{"compound": "Mg2In3Ga", "space_group": "Pmm2", "method": "DFT (r2SCAN)", "gallium 4p occupation number per atom": 2.4, "occupied Ga 4p band center relative to the Fermi level [eV]": -3.12}
{"compound": "CaLaAlO4", "space_group": "I4mm", "method": "DFT (r2SCAN)", "oxygen 2p occupation number per atom": 5.1, "occupied O 2p band centre relative to the VBM [eV]": -1.99}
{"compound": "Ni₃Mo₂O₈(TeO₃)", "space_group": "C2/m", "method": "r2SCAN+U", "tellurium 5p occupation number per atom": 1.9, "occupied Te 5p band centre relative to the VBM [eV]": -4.19, "oxygen 2p occupation number per atom": 4.9, "occupied O 2p band centre relative to the VBM [eV]": -3.01}
{"compound": "C₁₆H₁₂FeN₆S₄", "space_group": "P2₁/c", "method": "r2SCAN+rVV10", "iron 3d occupation number per atom": 6.1, "occupied Fe 3d band center relative to the Fermi level [eV]": -3.94, "carbon 2p occupation number per atom": 2.5, "occupied C 2p band center relative to the Fermi level [eV]": -6.37, "nitrogen 2p occupation number per atom": 3.5, "occupied N 2p band center relative to the Fermi level [eV]": -5.81}